Simulation summary

Formula  Symmetry  System  Theory  Remark  Result
cubic perovskite cesium trifluorozincate  -  -  DFT (r2SCAN)  doubtful  harmonic average of the effective mass of holes over crystal directions 1.365 m_e
Pb5CdS3Te3  P3m1  -  r2SCAN+rVV10  -  harmonic average of the effective mass of holes over crystal directions 0.321 m_e; median optical transition energy 2.656 eV
rhombohedral Hf3Si3N8  R3, no. 146  ε_biax = +1.5% in the (0001) plane  MS2  -  harmonic average of the effective mass of holes over crystal directions 1.973 m_e; strain energy Es 4.111 meV atom⁻¹; mean biaxial stress (tension positive) 4.080 GPa
rhombohedral Cu3TaS3Te  R3m, no. 160  +1% axial strain in the [1-100] direction  rev-vdW-DF2  -  harmonic average of the effective mass of holes over crystal directions 0.644 m_e
monoclinic FeNb2S6  Cm, no. 8  uniaxial ε_[010] = +1.6%, ε⊥ = 0  rVV10  doubtful  harmonic average of the effective mass of holes over crystal directions 1.988 m_e
triclinic C6H6Ga2F2O4  P-1, no. 2  -  r2SCAN+D4  doubtful  harmonic average of the effective mass of holes over crystal directions 1.911 m_e
orthorhombic Ba2Sr2Se3Te  Pmmm, no. 47  ε_biax = -2% in the (001) plane  DFT (r2SCAN)  -  harmonic average of the effective mass of holes over crystal directions 0.460 m_e; strain energy Es 7.339 meV atom⁻¹; mean biaxial stress (tension positive) -1.643 GPa
rhombohedral ZrTeFI  R3m, no. 160  -  r2SCAN+rVV10+SOC  -  harmonic average of the effective mass of holes over crystal directions 0.865 m_e
monoclinic HgAlInS2Te2  C2, no. 5  -  DFT (PBEsol)  -  harmonic average of the effective mass of holes over crystal directions 0.233 m_e
triclinic Ta3NbO6  P-1, no. 2  -1.2% axial strain in the [100] direction  DFT (PBEsol)  -  harmonic average of the effective mass of holes over crystal directions 2.611 m_e; strain energy Es 1.661 meV atom⁻¹; uniaxial tensile stress (negative in compression) -3.068 GPa
triclinic Li2ZnBr2I2  P1, no. 1  -  DFT (PBEsol)  -  harmonic average of the effective mass of holes over crystal directions 0.995 m_e
elpasolite Cs2NaYBr6  Fm-3m  +1.6% biaxial strain in the (001) plane, other dimensions held  rSCAN  doubtful  harmonic average of the effective mass of holes over crystal directions 1.463 m_e
monoclinic Ag4Hf2Se5S  Pm, no. 6  -  DFT (PBEsol)  doubtful  harmonic average of the effective mass of holes over crystal directions 0.464 m_e
orthorhombic Rb4O8ICl3  Imm2, no. 44  +2% axial strain in the [010] direction  DFT (r2SCAN)  -  harmonic average of the effective mass of holes over crystal directions 1.789 m_e; strain energy Es 0.507 meV atom⁻¹; uniaxial tensile stress (negative in compression) 0.530 GPa
Zn2SiO4-V  Imma  -2.4% biaxial strain in the (100) plane  DFT (PBEsol)  -  harmonic average of the effective mass of holes over crystal directions 1.169 m_e; strain energy Es 11.45 meV atom⁻¹; mean biaxial stress (tension positive) -7.605 GPa
beta-tetrathiafulvalene (C6H4S4)  -  -  r2SCAN+rVV10  -  harmonic average of the effective mass of holes over crystal directions 2.384 m_e
BAl6P2As5  Imm2  +0.5% biaxial strain in the (001) plane  DFT (r2SCAN)  -  harmonic average of the effective mass of holes over crystal directions 0.318 m_e; strain energy Es 0.450 meV atom⁻¹; mean biaxial stress (tension positive) 0.684 GPa
orthorhombic K2LiBi  Cmcm, no. 63  -  optPBE-vdW  -  harmonic average of the effective mass of holes over crystal directions 1.431 m_e; polycrystalline shear modulus in the Voigt-Reuss-Hill approximation 8.18 GPa; VRH Young's modulus 20.55 GPa; polycrystalline Poisson's ratio ν (Hill average) 0.256; vL (polycrystal) 2.770 km s⁻¹
triclinic C16H8F6O6S2  P-1, no. 2  -  rVV10  doubtful  harmonic average of the effective mass of holes over crystal directions 3.024 m_e
trigonal In2Al4As5Sb  P3m1, no. 156  ε_biax = +0.5% in the (0001) plane  DFT (PBEsol)  -  harmonic average of the effective mass of holes over crystal directions 0.198 m_e; strain energy Es 0.521 meV atom⁻¹; mean biaxial stress (tension positive) 0.663 GPa
triclinic C10H5ClO3  P-1, no. 2  external pressure of 6 GPa  optB88-vdW  doubtful  harmonic average of the effective mass of holes over crystal directions 6.775 m_e
monoclinic Sn2S3Se  C2/m, no. 12  -  rev-vdW-DF2  doubtful  harmonic average of the effective mass of holes over crystal directions 0.786 m_e
CSe2  Pbcn  at 6 GPa  EV93  doubtful  harmonic average of the effective mass of holes over crystal directions 0.407 m_e
Ba2TlNbO6  R-3  +1.6% uniaxial strain along [0001]  DFT (r2SCAN)  doubtful  harmonic average of the effective mass of holes over crystal directions 0.730 m_e
monoclinic Sr2BiSbO4BrCl  Pm, no. 6  external pressure of 4 GPa  DFT (r2SCAN)  -  harmonic average of the effective mass of holes over crystal directions 1.321 m_e
CsKCa2As2  P4mm  -  WC  -  harmonic average of the effective mass of holes over crystal directions 0.780 m_e
trigonal Lu2CN2O2  P-3m1, no. 164  -  DFT (r2SCAN)  -  harmonic average of the effective mass of holes over crystal directions 2.129 m_e; polycrystalline shear modulus in the Voigt-Reuss-Hill approximation 30.09 GPa; VRH Young's modulus 84.28 GPa; second-order elastic constant C11 203.1 GPa; second-order elastic constant C12 103.5 GPa
orthorhombic CsRb2CdF5  Immm, no. 71  -  DFT (PBEsol)  doubtful  harmonic average of the effective mass of holes over crystal directions 1.946 m_e
monoclinic MgSn2Cl6  C2/m, no. 12  -  vdW-DF2  -  harmonic average of the effective mass of holes over crystal directions 1.711 m_e
rhombohedral Mg2ZrPbO6  R3, no. 146  -  HLE17  doubtful  harmonic average of the effective mass of holes over crystal directions 2.476 m_e
monoclinic C3H3BrN2Se3  P2_1/m, no. 11  -  r2SCAN+D3(BJ)  -  harmonic average of the effective mass of holes over crystal directions 2.169 m_e
B2S2O9  C2  +1.5% biaxial strain in the (001) plane, other dimensions held  rev-vdW-DF2  doubtful  harmonic average of the effective mass of holes over crystal directions 2.870 m_e